crystal, symmetry, method, remark, result
Ti5Co3Al2, P4/mmm, GGA-PBEsol, doubtful: it relaxed to a cell whose proportions differ from the given one's by over 8%, density of electronic states g(E) within roughly 0.2 eV on either side of the Fermi level 0.949 states/eV per atom; degree of spin polarisation around EF 14.57 %; VRH shear modulus G 60.14 GPa; E_Hill 158.4 GPa; elastic constant C11 217.5 GPa; elastic constant C12 100.6 GPa
DyS, Fm-3m, r2SCAN+SOC, not the ground state, density of electronic states g(E) within roughly 0.2 eV on either side of the Fermi level 2.054 states/eV per atom; largest local magnetic moment (spin contribution) 4.283 μ_B; maximum magnitude of the site-projected orbital moment 0.974 μ_B